Calculated properties

Within r²SCAN+rVV10, one Kr atom in amorphous phase of SiO2 (single-cell bottleneck in a ring containing 9 silicon and 9 oxygen atoms, center-to-nearest-atom distance 2.18 Å in the pristine glass, closest approach 2.70 Å between Kr and O, evaluated at the transition state) (remark: a learned potential made the glass) is found to have a harmonic wavenumber of the guest with the glass held still (highest mode) of 200 cm-1 and a harmonic wavenumber of the guest with the glass held still (2nd highest mode) of 90 cm-1.

One CO molecule in hydrogenated amorphous silicon carbonitride (a-SiCN:H, 21 at.% H, Si46N32C26H28 cell) (most stable site in a single supercell, center 2.65 Å from the nearest unperturbed host atom, shortest guest–host distance d(C–H) = 2.53 Å, static) was studied in r²SCAN+rVV10 (remark: the glass is a bond-switching model; for the intact gas, which may also react with the glass), where its harmonic wavenumber of the guest with the glass held still (highest mode) equals 2180 cm-1, its harmonic wavenumber of the guest with the glass held still (2nd highest mode) equals 100 cm-1, its harmonic wavenumber of the guest with the glass held still (3rd highest mode) equals 80 cm-1, its harmonic wavenumber of the guest with the glass held still (4th highest mode) equals 60 cm-1 and its harmonic wavenumber of the guest with the glass held still (5th highest mode) equals 50 cm-1.